Computed values

Formula  Symmetry  System  Theory  Remark  Result
SrCaNi4As4  C2/m  ε_[100] = +2%, uniaxial  DFT-PBEsol  -  density of states within about 0.2 eV of the Fermi level 0.538 states/eV per atom; energy relative to the unstrained cell 2.049 meV/atom; uniaxial stress, positive in tension 1.903 GPa
CrTi3ZrN5  I4mm  -  DFT-PBEsol  -  net moment 0.24 μB per atom
Ni3Cu3Al2  Pmm2  -  PET-OMat-S (machine-learned potential)  -  volume 11.8 Å³ per atom
CuHf  Pm-3m  -  DFT-r2SCAN  -  mean Fermi velocity 2.593 10⁵ m/s; largest spin moment on one atom 0.000 μB
NbMoSe3S  P3m1  (0001) plane strained biaxially by -3%  GFN1-xTB (tight binding)  doubtful: it relaxed to a cell whose proportions differ from the given one's by over 8%  calculated band gap 0.00 eV
Zr2Sn2S7Se  P3m1  -  HSE06@PBE  -  calculated smallest direct gap 2.072 eV
Al3P2As  P3m1  -  r2SCAN+rVV10  -  shear modulus (Hill average) 49.34 GPa; Young's modulus (Hill average) 124.6 GPa; elastic constant C11 162.9 GPa; elastic constant C12 54.82 GPa; elastic constant C13 44.33 GPa
TiAl2  Cmmm  ε_[010] = -1%, uniaxial  DFT (LDA)  -  calculated band gap 0.00 eV